Calculated properties

NaCd2GaO4 (space group I-42m)
functional: MACE-MPA-0 (machine-learned potential)
lowest optical phonon at the zone centre (negative if imaginary): 89.88 cm⁻¹

ordered HgS0.4Se0.6 (space group Imm2, no. 44)
functional: PET-MAD-S 1.6 (machine-learned potential)
lowest optical phonon at the zone centre (negative if imaginary): 19.59 cm⁻¹